When Fe4HfSc in F-43m (+3% biaxial strain in the (110) plane, other dimensions held) is calculated with DFT (PBEsol) (remark: doubtful), the energy relative to the unstrained cell is 26.10 meV/atom.
We ran PET-OMat-S (machine-learned potential) on RhRu11 in Amm2 (+1.2% biaxial strain in the (010) plane) and found that its energy relative to the unstrained cell is 7.861 meV/atom and its mean in-plane stress, positive in tension is 7.357 GPa.
When Sb2SeTe2 in C2/m (+1.5% biaxial strain in the (001) plane, other dimensions held) is calculated with PET-OMAD-S+D3(BJ) (machine-learned potential), the energy relative to the unstrained cell is 3.918 meV/atom and the mean in-plane stress, positive in tension is 1.420 GPa.
We ran Stillinger-Weber (force field) on Cd2S6SeTeZn6 in Pm (+1% biaxial strain in the (100) plane) and found that its energy relative to the unstrained cell is 2.066 meV/atom and its mean in-plane stress, positive in tension is 1.459 GPa.
We ran PET-MAD-S 1.6 (machine-learned potential) on N3Ti2Zr in Immm (-3% uniaxial strain along [010]) and found that its energy relative to the unstrained cell is 16.29 meV/atom and its uniaxial stress, positive in tension is -17.12 GPa.
We ran SevenNet-l3i5 (machine-learned potential) on Pb3S2Se in I4/mmm (+1.6% biaxial strain in the (001) plane) and found that its energy relative to the unstrained cell is 5.108 meV/atom and its mean in-plane stress, positive in tension is 1.761 GPa.
When HInO2 in Pmn21 (-3% uniaxial strain along [001]) is calculated with PET-OMat-S (machine-learned potential), the energy relative to the unstrained cell is 4.602 meV/atom and the uniaxial stress, positive in tension is -4.590 GPa.
When ordered KCl0.75Br0.25 in Pmmm (-2.4% biaxial strain in the (010) plane) is calculated with PET-MAD-S 1.6 (machine-learned potential), the energy relative to the unstrained cell is 4.210 meV/atom and the mean in-plane stress, positive in tension is -1.096 GPa.